Compound; Symmetry; Case; Method; Remark; Result
Ca1 O6 V2; P-31m, trigonal; on the lattice of SrV2O6; PBEsol+DMFT; -; "maximum long-time d-shell magnetic moment in the paramagnetic phase 0.000 μ_B; maximum equal-time d-shell moment 1.436 μ_B"
Au2 Pb1; Fd-3m, cubic; -; DFT-LDA; without LO-TO splitting; ω_max(Γ) 219 cm^-1
Al3 Co2 Ru1; P3m1, trigonal; -; DFT (PBEsol); -; "spectral reflectance at 589 nm 72.18 %; real refractive index (589 nm) 2.749; optical constant k at λ = 589 nm 5.046; real refractive index (193 nm) 0.723; optical constant k at λ = 193 nm 2.230"
Sc1 Te1; P63/mmc, hexagonal; -0.75% biaxial strain in the (10-10) plane; HSE06 hybrid DFT; -; calculated band gap Eg 0.00 eV
Ag1 Cu2 Ni1; P2/m, monoclinic; -; SOGGA; -; formation energy from the elements 0.14 eV per atom
Pb1 Sn2 Te3; C2/c, monoclinic; -; B3PW91; -; calculated band gap Eg 0.91 eV
P3 Rb1 Zn4; R-3m, rhombohedral; -; HSE06 hybrid DFT; -; calculated smallest valence-to-conduction band gap at the same k-point 1.387 eV
Ag2 Co2 In3 Sb3; P3m1, trigonal; -; PET-OMat-S (machine-learned potential); -; formation energy from the elements 0.01 eV per atom